DFT results

Q: What does r2SCAN molecular dynamics give for the recoil ejection of SiCl from the surface of (111)-oriented Si slab terminated with one H per top atom and then given 2.6 Cl-for-H substitutions per nm² (outward momentum normal to the surface imparted to the entire SiCl moiety, attached via 3 Si–Si bonds with its Si lying 2.08 Å beneath the topmost atom, 1.15 nm² simulation cell, 0 K) (remark: this method missed its lab check on differences between elements' cohesive energies; the threshold for a recoil of one of its atoms alone could be quite different)?
A: The threshold recoil energy is 9.15 eV and the ratio of the threshold recoil energy to the frozen-atom removal energy is 1.46.

Task: estimate the PBEsol result for a 5-atom Bi cluster on Ru(0001) (lowest form found, unreacted with the surface) (remark: the same calculation in r2SCAN+rVV10 missed its lab check).
Answer: binding energy per atom against isolated adatoms (positive if bound) 0.04 eV, binding energy per atom against free atoms (positive if bound) 4.61 eV and energy to split into adsorbed clusters of 3 and 2 atoms -0.14 eV

Task: estimate the ωB97M-V//ωB97X-D3(BJ) result for the gas-phase dissociation Te(NH2)(NEtMe) → Te(NH2) + NEtMe (remark: not checked against measurements).
Answer: bond dissociation energy at 0 K 1.79 eV

Task: estimate the PBEsol ΔSCF on r2SCAN+rVV10 geometries result for a Cl atom (bonded to Ti; accepting an H bond from O; one of 4 alike) of intact adsorbed TiCl4 on hydroxylated α-Al2O3(0001) (15.3 bridging OH/nm²) (θ = 0.73 nm⁻²) (remark: its lab check passed, but had no case like this).
Answer: core-level Cl 2p3/2 binding energy (from the vacuum level of the adsorbate-free surface, calibrated to one measured line) 201.93 eV

Q: What does RPBE//rev-vdW-DF2 give for the (311) surface plane of PtAl2 (space group Fm-3m) (outer planes as cut: Pt/Al/Al/Pt at depths of 0.0/0.4/1.3/1.8 Å) (remark: not checked against measurements)?
A: The surface energy (at mid-range chemical potentials) is 1.52 J/m2.

Task: estimate the LAK on r2SCAN geometries result for an O atom (bonded to 4 In; 2.72 Å from the defect) at interstitial H (charge -1; as H on metal; nearest metals Zn at 1.6 Å, In at 2.0 Å, In at 2.4 Å, Zn at 2.8 Å and Ga at 3.7 Å) in amorphous phase of In-Ga-Zn-O with 2:1:1 cation stoichiometry (remark: such values missed their lab check; a learned potential made the glass; usually not the lowest form at this charge; includes a lasting rearrangement of the glass).
Answer: quadrupole coupling C_Q of ¹⁷O 1.67 MHz

Task: estimate the ωB97M-V without VV10//ωB97X-D3(BJ) result for gaseous TeF3 (name: tellurium trifluoride).
Answer: dipole moment 2.37 D

Task: estimate the r2SCAN+rVV10//rev-vdW-DF2 result for the reaction Ir(acac)(CO)2(g) + 19/4 O2(g) → Ir(s) + 3 CO2(g) + 4 CO(g) + 7/2 H2O(g) (acac: acetylacetonate) (remark: this method missed its lab check, putting depositions too far uphill).
Answer: electronic reaction energy -15.35 eV, reaction free energy with each gas at 1 bar (200 °C) -18.80 eV, reaction free energy with each gas at 1 bar (300 °C) -19.48 eV and reaction free energy with each gas at 1 bar (400 °C) -20.16 eV